Calculated properties

Mg/Mg(0001), single adatom at an A-type step
functional: transition-state theory on RPBE with r2SCAN+rVV10's prefactor
remark: the same calculation in r2SCAN+rVV10 missed its lab check on barriers; only a scale, as the barrier is under 3 kT
intralayer hop rate per path on the terrace, 25 °C: 3.4e+11 s⁻¹
intralayer hop rate per path on the terrace, 100 °C: 4.3e+11 s⁻¹
intralayer hop rate per path on the terrace, 250 °C: 5.7e+11 s⁻¹
intralayer hop rate per path on the terrace, 400 °C: 6.6e+11 s⁻¹

isolated Nb adatom at the A-type step (square microfacet) of Pt(111)
functional: transition-state theory on RPBE with PBEsol's prefactor
remark: the same calculation in r2SCAN+rVV10 missed its lab check on barriers; the adatom is metastable, as it's lower once it enters or rearranges the surface
intralayer hop rate per path on the terrace, 25 °C: 4.1e+10 s⁻¹
intralayer hop rate per path on the terrace, 100 °C: 1e+11 s⁻¹

isolated Nb adatom at the A-type step (square microfacet) of Al(111)
functional: transition-state theory on RPBE with r2SCAN+rVV10's prefactor
remark: the same calculation in r2SCAN+rVV10 missed its lab check on barriers; the adatom is metastable, as it's lower once it enters or rearranges the surface; functionals disagree on its spin
intralayer hop rate per path on the terrace, 25 °C: 2e+10 s⁻¹
intralayer hop rate per path on the terrace, 100 °C: 5.3e+10 s⁻¹

a single Zr adatom at a B step (with a triangular microfacet) of Au(111)
functional: transition-state theory on PBEsol
remark: the same calculation in r2SCAN+rVV10 missed its lab check on barriers; the prefactor is assumed, and may be tenfold off
intralayer hop rate per path on the terrace, 25 °C: 8.6e+10 s⁻¹
intralayer hop rate per path on the terrace, 100 °C: 2.5e+11 s⁻¹

single Ag adatom at a triangular-microfacet step edge (B step) on the (111) face of Ir
functional: transition-state theory on RPBE with r2SCAN+rVV10's prefactor
remark: the same calculation in r2SCAN+rVV10 missed its lab check on barriers; only a scale, as the barrier is under 3 kT
intralayer hop rate per path on the terrace, 100 °C: 8.9e+10 s⁻¹
intralayer hop rate per path on the terrace, 250 °C: 1.9e+11 s⁻¹
intralayer hop rate per path on the terrace, 400 °C: 3e+11 s⁻¹

isolated Au adatom at the A-type step (square microfacet) of Pd(111)
functional: transition-state theory on r2SCAN+rVV10 with PBEsol's prefactor
remark: this method missed its lab check on barriers; the slab's magnetism may be an artefact
intralayer hop rate per path on the terrace, 25 °C: 8.4e+09 s⁻¹
intralayer hop rate per path on the terrace, 100 °C: 2.3e+10 s⁻¹

single Zn adatom at a triangular-microfacet step edge (B step) on the (111) face of Ag
functional: transition-state theory on RPBE with r2SCAN+rVV10's prefactor
remark: the same calculation in r2SCAN+rVV10 missed its lab check on barriers; only a scale, as the barrier is under 3 kT
intralayer hop rate per path on the terrace, 25 °C: 2.4e+11 s⁻¹
intralayer hop rate per path on the terrace, 100 °C: 3.5e+11 s⁻¹
intralayer hop rate per path on the terrace, 250 °C: 5.5e+11 s⁻¹
intralayer hop rate per path on the terrace, 400 °C: 7e+11 s⁻¹

single Zr atom adsorbed at a close-packed step of Rh(100)
functional: transition-state theory on r2SCAN+rVV10 with PBEsol's prefactor
remark: this method missed its lab check on barriers; the program warned about an electronic state; the slab's magnetism may be an artefact
intralayer hop rate per path on the terrace, 25 °C: 0.081 s⁻¹
intralayer hop rate per path on the terrace, 100 °C: 40 s⁻¹
intralayer hop rate per path on the terrace, 250 °C: 48000 s⁻¹
intralayer hop rate per path on the terrace, 400 °C: 2.4e+06 s⁻¹

a single Au adatom at an A step (with a square microfacet) of Ru(0001)
functional: transition-state theory on r2SCAN+rVV10 with PBEsol's prefactor
remark: this method missed its lab check on barriers; the slab's magnetism may be an artefact; only a scale, as the barrier is under 3 kT
intralayer hop rate per path on the terrace, 250 °C: 9e+10 s⁻¹
intralayer hop rate per path on the terrace, 400 °C: 1.5e+11 s⁻¹